Crystal; Space group; Functional; Result
cubic HfIrCuIn; #216; r2SCAN; "minimum Cu–In interatomic distance 2.79 Å; minimum Hf–Ir interatomic distance 2.79 Å; minimum Ir–In interatomic distance 2.79 Å"
hexagonal BaAt2; #189; r2SCAN+rVV10; "Ba 5p orbital occupancy per atom 6.0; Ba 5p-band center vs. VBM (occupied states) -12.69 eV; At 6p orbital occupancy per atom 5.7; At 6p-band center vs. VBM (occupied states) -1.36 eV"